Simulation summary

When the platinum copper silicide PtCu4Si [C2/m, no. 12] is calculated with r2SCAN, the principal EFG component Vzz at the Pt site is 9.80 ×10²¹ V/m² and the electric field gradient asymmetry η at the platinum nucleus is 0.39.
When the lanthanum zinc carbide La4ZnC [C2/c, no. 15] is calculated with r2SCAN, the principal EFG component Vzz at the Zn site is 2.76 ×10²¹ V/m², the electric field gradient asymmetry η at the zinc nucleus is 0.65, the abs(CQ) for Zn is 8.15 MHz, the highest nuclear quadrupole resonance frequency of zinc is 2.28 MHz, the principal EFG component Vzz at the C site is -0.86 ×10²¹ V/m² and the electric field gradient asymmetry η at the carbon nucleus is 0.16.
When the V-Ir-Pt compound V3Ir2Pt3 [Immm, no. 71] is calculated with r2SCAN, the principal EFG component Vzz at the Ir site is 2.95 ×10²¹ V/m², the electric field gradient asymmetry η at the iridium nucleus is 0.80, the abs(CQ) for Ir is 58.2 MHz and the highest nuclear quadrupole resonance frequency of iridium is 32.0 MHz.
When the Ba-Pt-Ag-Sn compound BaPtAgSn2 [P4/nmm, no. 129] is calculated with r2SCAN, the principal EFG component Vzz at the Pt site is -2.75 ×10²¹ V/m² and the electric field gradient asymmetry η at the platinum nucleus is 0.00.
When the Pt-Au compound PtAu2 [I4/mmm, no. 139] is calculated with r2SCAN, the principal EFG component Vzz at the Pt site is -1.42 ×10²¹ V/m², the electric field gradient asymmetry η at the platinum nucleus is 0.00, the principal EFG component Vzz at the Au site is -1.47 ×10²¹ V/m², the electric field gradient asymmetry η at the gold nucleus is 0.00, the abs(CQ) for Au is 19.4 MHz and the highest nuclear quadrupole resonance frequency of gold is 9.71 MHz.
We ran r2SCAN on the calcium manganese platinum germanide CaMnPtGe2 [I-4m2, no. 119] and found that its principal EFG component Vzz at the Pt site is -2.65 ×10²¹ V/m² and its electric field gradient asymmetry η at the platinum nucleus is 0.81.
We ran r2SCAN on the Cr-Fe-Ru-Ga compound CrFeRuGa [Imm2, no. 44] and found that its principal EFG component Vzz at the Cr site is -2.72 ×10²¹ V/m², its electric field gradient asymmetry η at the chromium nucleus is 0.09, its abs(CQ) for Cr is 9.85 MHz, its highest nuclear quadrupole resonance frequency of chromium is 4.93 MHz, its principal EFG component Vzz at the Fe site is 3.97 ×10²¹ V/m² and its electric field gradient asymmetry η at the iron nucleus is 0.05.
We ran r2SCAN on the Pt-Zn-Ga compound PtZn2Ga8 [C2/m, no. 12] and found that its principal EFG component Vzz at the Pt site is -4.41 ×10²¹ V/m² and its electric field gradient asymmetry η at the platinum nucleus is 0.13.